Ba3IrO6 in C2/m, -1.2% biaxial strain in the (010) plane by r2SCAN meta-GGA → largest local spin magnetic moment μ_spin 1.651 μ_B, total energy per atom referenced to zero strain 2.672 meV/atom, ⟨σ∥⟩ (tension positive) -1.970 GPa
Hf5TaSiC3 in P3m1 by revTPSS → optical reflectance for 589 nm light 54.77 %, refractive index at 589 nm 3.224, optical constant k at λ = 589 nm 3.266, refractive index at 193 nm 1.579, optical constant k at λ = 193 nm 1.982
BaTiSe3 in P63/mmc by DFT (PBEsol) → atomic volume 24.7 Å³/atom
Mg3YLu2Pd2Au in Amm2 by DFT (PBEsol) → atomic volume 20.8 Å³/atom
TiMn2Te6 in C2/m, +4.5% shear strain between [010] and [001] by r2SCAN+rVV10 → near-Fermi-level density of states (DOS, window half-width ≈ 0.2 eV) 0.494 states/eV per atom, DOS spin polarization near EF 44.87 %, largest local spin magnetic moment μ_spin 3.403 μ_B
CaB2Se4 in Cccm, on the lattice of CaB2S4 by r2SCAN meta-GGA → electron effective mass 0.40 m_0
TiSe3 in Cmcm, on the lattice of TiS3 by HSE06+D3(BJ) → calculated VBM–CBM gap 0.00 eV
PuGa in I4/mmm by DFT (PBEsol) → cell parameter a 6.185 angstrom, unit cell dimension c 8.465 angstrom, volumetric mass density 12.87 g/cm³, mean nearest-neighbor separation 2.844 angstrom, shortest Ga nearest-neighbor distance 2.636 angstrom
C4H7I2NTe2 in Cc, +2.4% uniaxial strain along [001] by r2SCAN meta-GGA → mh* (harmonic average over directions) 2.988 m_0, total energy per atom referenced to zero strain 0.317 meV/atom, uniaxial tensile stress (negative in compression) 0.237 GPa
Fe3Ir2PdNi6 in Pmm2 by GAM → total magnetic moment per atom 1.22 Bohr magnetons per atom
RuPtCuAl in F-43m by r2SCAN meta-GGA → Fermi-surface average of vF 3.502 10⁵ m/s
CuGaSi2O6 in R3, -1% biaxial strain in the (0001) plane by DFT-LDA → electron effective mass 0.39 m_0